Simulation summary

Crystal, Space group, System, Theory, Mean density of states in a window of roughly ±0.4 eV centred on E_F [states/eV per atom]
cubic Ni4CuSe8, F-43m, -, DFT (LDA), 0.626
cubic HfZrZn4, F-43m, "neutral Zr vacancy, 24-atom supercell", DFT-r2SCAN, 0.718
tetragonal Ir8In, I4/mmm, "Cu on the Ir site (next to 2 In and 10 Ir), 1 in every 24 substituted", DFT-PBEsol, 1.111
orthorhombic SrCu2Al3, Cmcm, "neutral Cu interstitial, 24-atom supercell", DFT-PBEsol, 0.237